{"compound": "Li₂SrF₄", "space_group": "I422, tetragonal", "method": "HSE06", "computed energy band gap [eV]": 9.31}
{"compound": "BaMn₂O₃", "space_group": "Immm, orthorhombic", "method": "r2SCAN", "total magnetic moment per atom [μB per atom]": 0.00}
{"compound": "manganese monochloride", "space_group": "Pm3̄m, cubic", "method": "r2SCAN+U+rVV10", "maximum atomic magnetic moment μ_max [μB]": 5.03, "magnetization [T]": 0.00, "energy by which FM order is favored over the best competing order [meV per magnetic atom]": -196}
{"compound": "Ba₂MgO₂Cl₂", "space_group": "I4/mmm, tetragonal", "method": "r2SCAN", "in-plane strain for the best simple symmetry-conserving match to the germanium (001) substrate [%]": 5.4}
{"compound": "Sr₂MnO₄", "space_group": "I4/mmm, tetragonal", "method": "r2SCAN", "total magnetic moment per atom [μB per atom]": 0.00}
{"compound": "LiNbO3-type FeScO3", "space_group": "R3c", "method": "r2SCAN+U", "total magnetic moment per atom [μB per atom]": 0.00}
{"compound": "cesium tetrachloromanganate(II)", "space_group": "I4/mmm, tetragonal", "method": "r2SCAN+U+rVV10", "E_f [eV atom⁻¹]": -2.07, "expt.": "Cs2MnCl4 (phase not stated): formation enthalpy = -333.8 kcal/mol (298 K, solution calorimetry)"}
{"compound": "HfOsP", "space_group": "P6̄2m, hexagonal", "method": "r2SCAN", "density ρ [g/cm^3]": 14.72, "energy above the lowest-energy combination of other phases [meV/atom]": 15, "E_coh [eV atom⁻¹]": 6.91, "Fermi-level density of states [per eV per atom]": 0.62}
{"compound": "sodium ferrite", "space_group": "I4̄2d, tetragonal", "method": "r2SCAN+U", "computed minimum direct band gap [eV]": 3.62}
{"compound": "ThFe2Ge2", "space_group": "I4/mmm", "method": "r2SCAN", "remark": "the magnetic order is undecided", "abs(P(EF)) [%]": 0.0}
{"compound": "Y₂CBr", "space_group": "P6₃/mmc, hexagonal", "method": "r2SCAN", "mean atomic volume [Å3/atom]": 20.8}
{"compound": "lithium antimonide", "space_group": "Fm3̄m, cubic", "method": "r2SCAN", "E_f [eV atom⁻¹]": -0.73}